Simulation summary

[r2SCAN meta-GGA] La2Y3Ru2 [C2/c]: net spin moment = 0.0 Bohr magnetons per atom
[r2SCAN meta-GGA] Sr3(BO3)2 [Pnnm]: heat of formation = -3.0 eV atom⁻¹
[r2SCAN meta-GGA] GaNb3O9 [Pmc21]: clamped-ion dielectric permittivity ε(∞) = 5.11, lowest optical phonon frequency ω_opt(Γ) = 38 cm^-1, maximum phonon frequency ω_max at Γ (with NAC) = 993 cm^-1
[HSE06 hybrid DFT] CaMg2As2 [P-3m1]: computed bandgap = 1.9 eV
[r2SCAN meta-GGA] HfNi3P2 [C2/m]: K0 = 206 GPa
[r2SCAN meta-GGA] SrPtSi [P213]: G = 30 GPa, tensile modulus = 81 GPa
[r2SCAN meta-GGA] AuZnGa [F-43m], (111) facet (remark: on the Ga side of (111), next to Au and Ga): DFT-r2SCAN reaction barrier for H2 dissociation starting from the free molecule and clean surface = 0.94 eV, r2SCAN energy of H2 fragments coadsorbed on neighboring sites = 0.36 eV, ETS for H2 dissociation in r2SCAN = 0.94 eV
[r2SCAN meta-GGA] ScCu6Si2 [P4/mmm], (103) facet: WF = 4.4 eV